Simulation summary

zinc blende indium antimonide (space group F-43m, cubic), Cu_In center / HSE06 hybrid DFT (remark: this charge state isn't settled) / d_NN(Cu–Sb) at q = 0: 2.55 Å / off-centre displacement of the Cu atom at charge 0: 0.06 Å / d_NN(Cu–Sb) at q = -1: 2.56 Å / off-centre displacement of the Cu atom at charge -1: 0.06 Å / d_NN(Cu–Sb) at q = -2: 2.56 Å / off-centre displacement of the Cu atom at charge -2: 0.07 Å